First-principles data

According to GGA-PBEsol, a sheet of Hf2ZrS6 has an EA of 5.26 eV.
According to RPBE, the (11-20) surface plane of Ca1 Pb1 Te2 (space group R-3m) (9.0 Å film) has an EA of 3.17 eV.
According to GGA-PBEsol, the (11-20) surface of CdGePAs (space group R3m) (4.1 Å film) has an EA of 4.38 eV.
According to PBE0@PBE, the (001) surface plane of cubic ruthenium ditelluride (9.7 Å film) has an EA of 3.95 eV.
At the rev-vdW-DF2 level, the (111) surface plane of cubic strontium fluoride (space group Fm-3m) (6.8 Å film) shows an EA of 1.72 eV.
According to DFT-LDA, the (11-20) surface plane of Al2 As1 P1 (space group P3m1) (5.9 Å film) has an EA of 4.71 eV.
At the HSE06@PBE level, the (010) surface plane of Bi2 Sb2 Se3 Te3 (space group Cm) (4.2 Å film) shows an EA of 3.25 eV.
At the PBE+D3(BJ) level, an atomically thin sheet of Ga2 S1 Se1 (space group R3m) (2 layers) (remark: doubtful) shows an EA of 4.27 eV.